Simulation summary

| Compound | Space group | Case | Method | Remark | Result |
|---|---|---|---|---|---|
| Ca$_3$Cu$_2$Zn$_2$P$_4$ | P$\bar{3}$m1, No. 164 | neutral interstitial H (H$_\text{i}$), 44 atoms/cell | r²SCAN-L | - | theoretical widest gap near the Fermi level 0.252 eV; theoretical gap between filled and empty levels 0.000 eV |
| lanthanum vanadate (LaVO$_4$) | I4$_1$/a, No. 88 | (001) surface, 8.9 Å thick | r²SCAN+D3(BJ)-ATM | - | ionization energy 7.07 eV |
| HgInAsSe | R3m, No. 160 | - | r2SCAN meta-GGA | - | theoretical gap between filled and empty levels 0.000 eV |
| inverse Heusler Mn2CoGe | F-43m | (110) surface, 8.0 Å film | r2SCAN meta-GGA | doubtful: the run may have ended in a false, metastable or unconverged electronic or spin state | spin polarisation near the Fermi level -28.19 % |
| Co$_2$Pt$_3$Cu(101) surface | P4/mmm, No. 123 | 10.4 Å thick | DFT (PBEsol) | - | surface energy 2.31 J/m2 |
| Sr2IrZn | R3m | (11-20) surface, 15.1 Å film | r²SCAN+SOC | - | density of states within about 0.2 eV of the Fermi level 0.654 states/eV per atom |
| PtPd$_5$Cu$_6$ | C2/m, No. 12 | Au dopant on a Cu site (AuCu) (next to 6 Pd and 2 Pt), substitution level 1/18 | DFT (PBEsol) | - | density of states within about 0.4 eV of the Fermi level 1.154 states/eV per atom |
| Sr$_3$Al$_2$SnO$_9$ | P$\bar{3}$m1, No. 164 | neutral O interstitial (O$_\text{i}$), 45 atoms/cell | HSEsol | - | density of states within about 0.4 eV of the Fermi level 0.369 states/eV per atom |
| Nb4W3 | R-3m | - | DFT (PBEsol) | - | density of states within about 0.2 eV of the Fermi level 0.749 states/eV per atom; shear modulus (Hill average) 68.43 GPa; Young's modulus (Hill average) 187.6 GPa; elastic constant C11 329.0 GPa; elastic constant C12 189.9 GPa; elastic constant C13 205.1 GPa |
| bromine monochloride (BrCl) | Cmcm, No. 63 | neutral Cl-on-Br antisite defect (ClBr), supercell size: 32 atoms, chemical potential limit: Br-rich | PET-OMat-S+D3(BJ) (machine-learned potential) | - | formation energy 1.09 eV |
| ordered Ta$_{0.5}$Nb$_{1.5}$SnO$_6$ | P1, No. 1 | - | r2SCAN meta-GGA | - | hole mass (harmonic mean over directions) 1.016 m_e; energy of mixing from Ta2SnO6 and Nb2SnO6 in the C2/c structure 0.174 meV/atom |
| PtGaGe | F$\bar{4}$3m, No. 216 | - | DFT-LDA | - | density of states within about 0.4 eV of the Fermi level 0.304 states/eV per atom |
| Hf2Ti2SnS10 | C2/m | sheet, 1 layer | HSE12s | - | theoretical band gap 1.55 eV |
| Y$_5$Ru$_4$Ga | P4/mmm, No. 123 | neutral Y vacancy defect (VY) (13-fold site), 40 atoms/cell | r2SCAN meta-GGA | - | mean outward shift of the defect site's first shell of neighbours -0.244 Å; largest shift of a host atom 0.671 Å |
| VS$_2$N$_3$Cl$_2$ | P$\bar{1}$, No. 2 | P dopant on a N site (P$_\text{N}$) (next to 1 S and 1 V), 8.33% P substitution | DD-r²SCANH | - | theoretical widest gap near the Fermi level 1.616 eV; theoretical gap between filled and empty levels 1.616 eV |
| B2 nickel monoaluminide | Pm$\bar{3}$m, No. 221 | Hf dopant on an Al site (HfAl), 12.5% Hf substitution | PBEsol+DMFT | - | largest lasting moment of a d shell in the paramagnet 0.041 μB; largest instantaneous moment of a d shell 0.961 μB |
| Zr$_2$Ti$_3$RuN$_6$(010) surface | C2/m, No. 12 | 4.6 Å thick | vdW-DF-C09 | - | work function 3.08 eV |
| Ti$_3$Pd$_5$ | P4/mmm, No. 123 | - | SCAN | - | density of states within about 0.4 eV of the Fermi level 0.649 states/eV per atom |
| KIrS$_2$ | R3m, No. 160 | As dopant on a S site (AsS) (site 1 of 2), substitution level 1/14 | DFT (PBEsol) | - | substitution energy 1.51 eV |
| Fe$_5$Al$_3$ | Im$\bar{3}$m, No. 229 | Si dopant on an Al site (SiAl), substitution level 1/12 | DFT (PBEsol) | - | lattice constant a 5.617 Å; mean distance from the doped site to its 8 nearest neighbours 2.385 Å; change in volume per atom -0.758 % |
| SrPt6Ga4 | P-6m2 | - | r2SCAN meta-GGA | - | density of states within about 0.4 eV of the Fermi level 0.347 states/eV per atom |
| Sc3AuGa2 | P4/mmm | (110) surface, 4.8 Å film | DFT-LDA | - | theoretical band gap 0.00 eV |
| Pt$_4$Cu$_5$(100) surface | I4/mmm, No. 139 | 11.8 Å thick | PET-OMat-S (machine-learned potential) | - | surface energy 1.85 J/m2 |
| β-diniobium carbide(10$\bar{1}$0) surface | P$\bar{3}$1m, No. 162 | 15.6 Å thick | r2SCAN meta-GGA | - | work function 3.50 eV |